{"compound": "DyCsS2", "space_group": "P63/mmc", "method": "r2SCAN+rVV10", "shear modulus [GPa]": 29, "Young's modulus [GPa]": 72}
{"compound": "Os4Ta3Mg", "space_group": "I4/mmm", "method": "DFT-r2SCAN", "shear modulus [GPa]": 140, "Young's modulus [GPa]": 360}
{"compound": "AlZnLa", "space_group": "C2/m", "method": "DFT-r2SCAN", "shear modulus [GPa]": 40, "Young's modulus [GPa]": 97}
{"compound": "Al5Co", "space_group": "I4/mcm", "method": "DFT-r2SCAN", "shear modulus [GPa]": 57, "Young's modulus [GPa]": 145}